Calculated properties

LAK + Landauer transport predicts that interstitial C at the asymmetric 61.9° grain boundary (1 -5 5)/(-7 -1 1) (Σ17) in bcc Mo (site ranked 54 of 64 from the most stable by a learned potential, 0.71 solute atoms per nm²) (remark: the same calculation in r2SCAN missed its lab check on pure metals' clean boundaries) has a solute contribution to the specific grain boundary resistance of 0.020 fΩ m², an ASR (area-specific resistance) of 1.04 fΩ m², a mean electron reflectivity seen from the (1 -5 5) grain of 53.5 %, a mean electron reflectivity seen from the (-7 -1 1) grain of 56.2 % and an area-normalised Landauer conductance, G/A of 0.5254 ×10¹⁵ S/m².

r2SCAN gives an O atom (bonded to 2 In and 2 Ga; 2.34 Å from the defect) at an O vacancy holding one H (charge +1; as H on metal; the missing O was bonded to 1 In, 1 Ga and 2 Zn; nearest metals Ga at 1.7 Å, Zn at 2.1 Å, Zn at 2.3 Å, In at 2.8 Å and Ga at 3.5 Å) in amorphous In-Ga-Zn oxide (In:Ga:Zn = 1:3:2) (remark: such values missed their lab check; a learned potential made the glass) an electric quadrupole coupling constant C_Q of the O-17 nucleus of 1.19 MHz and an asymmetry η_Q of the quadrupole coupling tensor of 0.76.

r2SCAN gives an unsupported 1.13-nm-thick nanosheet with (110) faces, made of Al (aluminum) (Fm-3m) (8 atomic layers thick, [1-10] transport at 300 K, states projected onto atom-centered spheres) a fraction of the ballistic conductance carried by layer 1 from the top of 14.6 %, a fraction of the ballistic conductance carried by layer 2 from the top of 11.8 %, a fraction of the ballistic conductance carried by layer 3 from the top of 11.6 % and a fraction of the ballistic conductance carried by layer 4 from the top of 12.0 %.

r²SCAN-D4//ωB97X-D3(BJ) gives the gas-phase ion-pair formation e⁻ + Rh(hfac)(CO)2 → Rh(CO)2⁺ + hfac⁻ + e⁻ (hfac: hexafluoroacetylacetonato) (remark: not checked against measurements; a ground state's spin is unsure) a thermochemical threshold at 0 K of 8.48 eV.

DD-PBE0 on HSE06 geometries predicts that the C(Si)–V(Si) center in beta-silicon nitride (charge 0, spin 1, about C1 symmetry, nucleus: Si with 4 N at 1.70 to 1.84 Å, 3.02 Å from the atom with the most spin) (remark: the ground state is unsure; the isotropic part lacks core polarization) has a Si-29 contact hyperfine constant of 5.93 MHz and an anisotropic HF interaction constant b for ²⁹Si (defined by A∥ = a + 2b) of -0.66 MHz.

rev-vdW-DF2//r²SCAN+rVV10 gives the reaction RuCp2 → Ru(C5H5)* + C5H5* (RuCp2 = bis(cyclopentadienyl)ruthenium) on (2×2) oxygen-covered Ru(0001) surface (¼ ML in threefold hcp sites) (surface cell area 1.01 nm²) (remark: not checked against measurements) a reaction energy with the products still adsorbed and the surface annealed, referenced to the separated reactants of -1.24 eV.

a collision-limit estimate on PBE0-D3(BJ) gives the gas-phase reaction YCl2(NiPr2) → YCl2 + NiPr2 (remark: not checked against measurements) a log10 of the upper limit to the high-pressure-limit rate constant (s⁻¹) at 200 °C of -21.2, a log10 of the upper limit to the high-pressure-limit rate constant (s⁻¹) at 300 °C of -14.0 and a log10 of the upper limit to the high-pressure-limit rate constant (s⁻¹) at 400 °C of -9.0.

r2SCAN gives Mo migration by the interstitial mechanism in W2C (P-31m) a Q_Bader(Mo), lowest-energy state of 0.57 e, a local magnetic moment on Mo in the most stable configuration of 0.0 μ_B, a relaxation volume in the lowest-energy state of 16.1 Å³, a d_min(Mo-C) in the lowest-energy configuration of 2.18 angstrom and a d_min(Mo-W) in the lowest-energy configuration of 2.37 angstrom.

PBEsol on HSE06 geometries gives Ir(Ga) in InGaZnO4 (IGZO) (P2/m) (Ga and Zn ordered in rows, charge +3, spin 1/2, about Cs symmetry, nucleus: In with 6 O at 2.12 to 2.31 Å, 3.71 Å from the atom with the most spin, mean of 2 alike) (remark: the isotropic part lacks core polarization) an A_iso(¹¹⁵In) of -17.7 MHz and an anisotropic ¹¹⁵In hyperfine interaction constant b (A∥ = a + 2b) of 2.68 MHz.

HSE06-D3(BJ)//r²SCAN+rVV10 predicts that the reaction La* + 3 F* + 2 H2(g) → La vacancy + LaH2F(g) + 2 HF(g) at a top La atom (originally bonded to 9 F) on (0001) LaF3 (1.33 nm² supercell) (remark: r2SCAN+rVV10 missed its lab check on which materials etch) has an overall reaction energy per removed atom of 10.58 eV.

LDA gives wurtzite Ga0.75Sc0.25N with In on 2.08% of the cation sites (stress-free, one quasi-random Ga35Sc12InN48 cell, uniform polarization reversal through the layered hexagonal structure) (remark: not checked against measurements) a polarisation switching barrier of 252.2 meV per formula unit, a relative energy of the reversed state (initial state = 0, dopants not redistributed) of 3.5 meV per formula unit and a ferroelectric polarization P_s along c, half of the total reversal 2P_s of 123.5 μC cm⁻².

r²SCAN ΔSCF on r²SCAN+rVV10 geometries gives a C atom (in CF2; bonded to 2 F, and to O and Si of the surface) of reacted CF2 (turned into CHF2O (with OH from the slab, on Si)) on α-SiO2(0001) (quartz) with 9.7 geminal Si–OH groups per nm² (adsorbate coverage of 0.70 per nm²) (remark: its lab check passed, but had no case like this; other products may be lower) a C 1s core-electron binding energy (CEBE) from the adsorbate-free substrate's vacuum level on a scale anchored to one measured line of 295.98 eV.